Within r²SCAN+U, a neutral oxygen vacancy in Pb5ZrTi4O15 (Cmm2) is found to have a change in net magnetic moment per vacancy of 0.00 μ_B.
A neutral cobalt vacancy in Mn3Co4Ge (Im-3m) was studied in r2SCAN, where its change in net magnetic moment per vacancy equals -0.53 μ_B.
A neutral germanium vacancy in CaGe4O9 (C2) was studied in r2SCAN, where its change in net magnetic moment per vacancy equals 0.00 μ_B.
A neutral Mn vacancy in Mn3Al5 (I4/mmm) was studied in r2SCAN, where its change in net magnetic moment per vacancy equals 3.39 μ_B.
Within r2SCAN, a neutral Co vacancy in MnCoGe (Pnma) is found to have a change in net magnetic moment per vacancy of -0.46 μ_B.
A neutral tellurium vacancy in Ag3Sb4Te8 (C2/m) was studied in r²SCAN+rVV10, where its change in net magnetic moment per vacancy equals 0.00 μ_B.
A neutral selenium vacancy in Bi3InSe6 (R3m) was studied in r²SCAN+rVV10, where its change in net magnetic moment per vacancy equals 0.00 μ_B.
A neutral Se vacancy in Bi4Cu4Se9 (Pnma) was studied in r²SCAN+rVV10, where its change in net magnetic moment per vacancy equals 0.00 μ_B.
A neutral oxygen vacancy in ScBO3 (C2/c) was studied in r2SCAN, where its change in net magnetic moment per vacancy equals 0.00 μ_B.
Within r²SCAN+rVV10, a neutral oxygen vacancy in NaReO4 (I4_1/a) is found to have a change in net magnetic moment per vacancy of 0.00 μ_B.
Within r2SCAN, a neutral oxygen vacancy in LTT La2NiO4 is found to have a change in net magnetic moment per vacancy of 0.00 μ_B.
Within r2SCAN, a neutral indium vacancy in Heusler LiAg2In is found to have a change in net magnetic moment per vacancy of 0.00 μ_B.